crystal & space group & system & method & remark & result \\
\hline
rhombohedral LaAlO3 & R-3c & Co on Al's site, net spin 3 μB at charge -1 and 2 μB at charge -2 & HSE06 + one-dimensional multiphonon theory & depends on where the coupling is taken; such values missed their lab check badly, and real capture can be far faster & σ$_n$ (direct multiphonon, 300 K, q = -1) 2.5e-20 cm²; σ$_n$ (direct multiphonon, 150 K, q = -1) 3.4e-21 cm²; σ$_n$ (direct multiphonon, 450 K, q = -1) 6.8e-20 cm²; direct multiphonon electron capture coefficient at 300 K for the defect in charge state -1 3.8e-13 cm³/s; apparent activation energy for thermally activated electron capture, from σ$_n$(T) near 300 K, capture at charge -1 0.07 eV \\
otherwise clean GaN(10-10), with one Si atom in the nearest like top site that isn't bonded to the site & - & reaction H* + H* → H2(g) (recombinative desorption) at two bonded surface atoms (Ga-H and N-H), 1.32 nm² cell & HSE06-D3(BJ)//r²SCAN+rVV10 & r2SCAN+rVV10 missed its lab check on barriers & activation energy barrier (E$_a$) 2.53 eV; energy barrier of the reverse surface reaction, from adsorbed products 0.70 eV \\
WC (tungsten carbide) & P$\bar{6}$m2, No. 187 & bound S–vacancy pair, with the vacancy on the W site, & RPBE on rescaled r²SCAN geometries & not checked against measurements & log₁₀ c$_v$ for 50% S trapping at 100 °C (c$_v$ in vacancies per host atom) -72.1; log₁₀ c$_v$ for 50% S trapping at 400 °C (c$_v$ in vacancies per host atom) -40.2; log₁₀ c$_v$ for 50% S trapping at 800 °C (c$_v$ in vacancies per host atom) -25.4 \\
gaseous Mo(iPr)Cl5 & - & name: pentachloro(isopropyl)molybdenum & binary-encounter-Bethe (BEB) theory on G0W0 levels//ωB97X-D3(BJ) & not checked against measurements & electron-impact ionisation rate coefficient for Maxwellian electrons at kT = 2 eV 7.9e-16 m³/s; electron-impact ionisation rate coefficient for Maxwellian electrons at kT = 3 eV 6.8e-15 m³/s; electron-impact ionisation rate coefficient for Maxwellian electrons at kT = 5 eV 4.5e-14 m³/s; electron-impact ionisation rate coefficient for Maxwellian electrons at kT = 10 eV 2.3e-13 m³/s \\